First-principles data

compound, system, functional, remark, result
a-InGaZnO₄, "O atom (bonded to 3 In and 1 Zn; 3.51 Å from the defect) at an O vacancy holding two H (charge 0; as two H on metals; the missing O was bonded to 1 In and 2 Ga; nearest metals Ga at 2.0 Å, Ga at 2.0 Å, In at 2.4 Å, Zn at 2.9 Å and Zn at 3.0 Å)", HSE06 on r2SCAN geometries, such values missed their lab check; a learned potential made the glass, ¹⁷O quadrupole coupling C_Q (eQV_zz/h) -3.17 MHz
amorphous In-Ga-Zn oxide (In:Ga:Zn = 1:3:6), "O atom (bonded to 1 Ga and 3 Zn; 2.73 Å from the defect) at an O vacancy holding one H (charge -1; as H on metal; the missing O was bonded to 1 In, 2 Ga and 1 Zn; nearest metals Ga at 1.7 Å, Ga at 1.7 Å, Zn at 1.9 Å, In at 2.6 Å and Ga at 3.2 Å)", HSE06 on r2SCAN geometries, "such values missed their lab check; a learned potential made the glass; metals trap two of the electrons, and in HSE06 such forms are almost never as stable as charge +1", ¹⁷O quadrupole coupling C_Q (eQV_zz/h) -3.03 MHz
amorphous indium gallium zinc oxide with an atomic ratio of In:Ga:Zn = 10:1:1, "O atom (bonded to 3 In and 1 Zn; 3.73 Å from the defect) at interstitial H (charge +1; as a hydroxyl; nearest metals Zn at 2.2 Å, In at 2.5 Å, In at 2.6 Å, In at 2.7 Å and In at 2.9 Å)", HSE06 on r2SCAN geometries, "such values missed their lab check; a learned potential made the glass; the sign means little, as η is near 1", ¹⁷O quadrupole coupling C_Q (eQV_zz/h) 1.52 MHz
amorphous indium gallium zinc oxide with an atomic ratio of In:Ga:Zn = 3:1:2, "O atom (bonded to 3 In; to 4 In without the defect; 3.98 Å from the defect) at an O vacancy holding two H (charge 0; as two H on metals; the missing O was bonded to 1 In, 1 Ga and 2 Zn; nearest metals Zn at 1.9 Å, Ga at 1.9 Å, Zn at 2.2 Å, In at 2.8 Å and Ga at 3.4 Å)", HSE06 on r2SCAN geometries, "such values missed their lab check; a learned potential made the glass; the sign means little, as η is near 1", ¹⁷O quadrupole coupling C_Q (eQV_zz/h) 3.13 MHz
a-In₂O₃, "O atom (bonded to 3 In; 3.85 Å from the defect) at interstitial H (charge -1; as H on metal; nearest metals In at 1.9 Å, In at 2.0 Å, In at 2.8 Å, In at 2.8 Å and In at 3.1 Å)", r2SCAN, such values missed their lab check; a learned potential made the glass; usually not the lowest form at this charge; includes a lasting rearrangement of the glass, ¹⁷O quadrupole coupling C_Q (eQV_zz/h) 2.39 MHz; η (EFG) 0.32
amorphous indium gallium zinc oxide with an atomic ratio of In:Ga:Zn = 3:2:1, "O atom (bonded to 3 In at 2.03 to 2.09 Å), quenched, defect-free, sample ID 1", r2SCAN with semicore states, such values missed their lab check; a learned potential made the glass, ¹⁷O quadrupole coupling C_Q (eQV_zz/h) 5.10 MHz
amorphous indium gallium zinc oxide with an atomic ratio of In:Ga:Zn = 1:3:2, "O atom (bonded to 2 In, 1 Ga and 1 Zn; 3.13 Å from the defect) at an O vacancy (charge +2; the missing O was bonded to 2 In and 1 Zn; nearest metals In at 2.2 Å, In at 2.5 Å, Zn at 2.7 Å, Ga at 3.4 Å and Ga at 3.5 Å)", LAK on r2SCAN geometries, such values missed their lab check; a learned potential made the glass; includes a lasting rearrangement of the glass, ¹⁷O quadrupole coupling C_Q (eQV_zz/h) -3.29 MHz
amorphous indium gallium zinc oxide with an atomic ratio of In:Ga:Zn = 3:1:1, "O atom (bonded to 2 In and 2 Zn; 3.27 Å from the defect) at interstitial H (charge +1; as a hydroxyl; nearest metals Ga at 2.4 Å, Zn at 2.7 Å, Zn at 2.8 Å, Zn at 2.9 Å and Ga at 3.0 Å)", LAK on r2SCAN geometries, such values missed their lab check; a learned potential made the glass, ¹⁷O quadrupole coupling C_Q (eQV_zz/h) -2.09 MHz
amorphous gallium-zinc oxide (1:2 Ga:Zn), "O atom (bonded to 1 Ga and 3 Zn at 1.84 to 2.30 Å), quenched, defect-free, sample ID 2", r2SCAN with semicore states, such values missed their lab check; a learned potential made the glass, ¹⁷O quadrupole coupling C_Q (eQV_zz/h) -2.64 MHz
amorphous In-Ga oxide (In:Ga = 1:5), "O atom (bonded to 2 In and 2 Ga at 1.84 to 2.64 Å), defect-free, quenched sample 2", r2SCAN, "such values missed their lab check; a learned potential made the glass; the sign means little, as η is near 1", ¹⁷O quadrupole coupling C_Q (eQV_zz/h) -2.91 MHz; η (EFG) 0.93
amorphous indium-gallium oxide (3:1 In:Ga), "O atom (bonded to 4 In at 2.15 to 2.38 Å), quenched, defect-free, sample ID 1", HSE06 on r2SCAN geometries, such values missed their lab check; a learned potential made the glass, ¹⁷O quadrupole coupling C_Q (eQV_zz/h) 1.85 MHz
amorphous indium gallium zinc oxide with an atomic ratio of In:Ga:Zn = 4:1:1, "O atom (bonded to 1 In and 2 Zn; 2.62 Å from the defect) at interstitial H (charge -1; as a hydroxyl; nearest metals Zn at 2.2 Å, In at 2.4 Å, In at 2.6 Å, Ga at 2.7 Å and Zn at 3.2 Å)", HSE06 on r2SCAN geometries, "such values missed their lab check; a learned potential made the glass; the structure isn't a minimum in HSE06; metals trap two of the electrons, and in HSE06 such forms are almost never as stable as charge +1; includes a lasting rearrangement of the glass", ¹⁷O quadrupole coupling C_Q (eQV_zz/h) 4.89 MHz